Computed values

| Formula | Symmetry | Theory | Result |
|---|---|---|---|
| C22H10Cl4N2 | P-1 | r2SCAN+rVV10 | V_zz at the N nucleus -8.36 ×10²¹ V/m²; EFG asymmetry parameter η at the N site 0.09; size of the N NMR quadrupolar coupling C_Q 4.13 MHz; highest nuclear quadrupole resonance frequency of nitrogen 3.20 MHz |
| VFe3Co | P21/m, #11 | r2SCAN | V_zz at the V nucleus -0.74 ×10²¹ V/m²; EFG asymmetry parameter η at the V site 0.81; size of the V NMR quadrupolar coupling C_Q 0.931 MHz; highest nuclear quadrupole resonance frequency of vanadium 0.185 MHz; V_zz at the Co nucleus 1.29 ×10²¹ V/m²; EFG asymmetry parameter η at the Co site 0.36 |
| Rb3K2CuAs2 | R-3m, #166 | r2SCAN+rVV10 | V_zz at the K nucleus 0.90 ×10²¹ V/m²; EFG asymmetry parameter η at the K site 0.00; size of the K NMR quadrupolar coupling C_Q 1.32 MHz; highest nuclear quadrupole resonance frequency of potassium 0.659 MHz; V_zz at the Cu nucleus -9.82 ×10²¹ V/m²; EFG asymmetry parameter η at the Cu site 0.00 |
| C4H6N2O7SSr | P-1, #2 | r2SCAN+rVV10 | V_zz at the Sr nucleus 1.35 ×10²¹ V/m²; EFG asymmetry parameter η at the Sr site 0.87; size of the Sr NMR quadrupolar coupling C_Q 9.93 MHz; highest nuclear quadrupole resonance frequency of strontium 1.55 MHz; V_zz at the S nucleus 21.9 ×10²¹ V/m²; EFG asymmetry parameter η at the S site 0.34 |
| Cr2CoIr9 | P4/mmm, #123 | r2SCAN | V_zz at the Co nucleus -0.72 ×10²¹ V/m²; EFG asymmetry parameter η at the Co site 0.00; size of the Co NMR quadrupolar coupling C_Q 7.30 MHz; highest nuclear quadrupole resonance frequency of cobalt 1.56 MHz |
| CsSnICl2 | P21/m, #11 | r2SCAN+rVV10 | V_zz at the I nucleus 39.0 ×10²¹ V/m²; EFG asymmetry parameter η at the I site 0.12; size of the I NMR quadrupolar coupling C_Q 648 MHz; highest nuclear quadrupole resonance frequency of iodine 194 MHz; V_zz at the Cl nucleus 12.4 ×10²¹ V/m²; EFG asymmetry parameter η at the Cl site 0.06 |
| BaVSeS2 | Amm2, #38 | r2SCAN | V_zz at the V nucleus -1.05 ×10²¹ V/m²; EFG asymmetry parameter η at the V site 0.72; size of the V NMR quadrupolar coupling C_Q 1.31 MHz; highest nuclear quadrupole resonance frequency of vanadium 0.266 MHz; V_zz at the Se nucleus -9.93 ×10²¹ V/m²; EFG asymmetry parameter η at the Se site 0.72 |
| CaAgGa | Imm2, #44 | r2SCAN | V_zz at the Ag nucleus 9.86 ×10²¹ V/m²; EFG asymmetry parameter η at the Ag site 0.31; V_zz at the Ga nucleus 1.68 ×10²¹ V/m²; EFG asymmetry parameter η at the Ga site 0.76; size of the Ga NMR quadrupolar coupling C_Q 6.96 MHz; highest nuclear quadrupole resonance frequency of gallium 3.80 MHz |
| Fe5O4F8 | Cmmm, #65 | r2SCAN+U | V_zz at the O nucleus -7.37 ×10²¹ V/m²; EFG asymmetry parameter η at the O site 0.91; size of the O NMR quadrupolar coupling C_Q 4.56 MHz; highest nuclear quadrupole resonance frequency of oxygen 1.23 MHz |
| PuBrF6 | C2/m, #12 | r2SCAN+rVV10 | V_zz at the Br nucleus 170 ×10²¹ V/m²; EFG asymmetry parameter η at the Br site 0.05; size of the Br NMR quadrupolar coupling C_Q 1271 MHz; highest nuclear quadrupole resonance frequency of bromine 636 MHz |
| KH2C10O8S4 | P-1, #2 | r2SCAN | V_zz at the K nucleus -0.85 ×10²¹ V/m²; EFG asymmetry parameter η at the K site 0.46; size of the K NMR quadrupolar coupling C_Q 1.24 MHz; highest nuclear quadrupole resonance frequency of potassium 0.640 MHz; V_zz at the H nucleus 0.47 ×10²¹ V/m²; EFG asymmetry parameter η at the H site 0.98 |
| K2NiRh2O6 | C2/m, #12 | r2SCAN+U | V_zz at the K nucleus -4.69 ×10²¹ V/m²; EFG asymmetry parameter η at the K site 0.06; size of the K NMR quadrupolar coupling C_Q 6.84 MHz; highest nuclear quadrupole resonance frequency of potassium 3.42 MHz; V_zz at the Ni nucleus -2.11 ×10²¹ V/m²; EFG asymmetry parameter η at the Ni site 0.09 |